Simulation summary

Formula & Case & Method & Remark & Fractional soft-mode contribution to ε$_{ion}$ along c \\
\hline
anatase TiO2 with 4 Ta for Ti and 1 Ti vacancy in 12 formula units & lowest arrangement found, stress-free, space group P1, the ideal anatase cell's axes a ≤ b & LDA & the same calculation in r2SCAN+rVV10 missed its lab check & 0.12 \\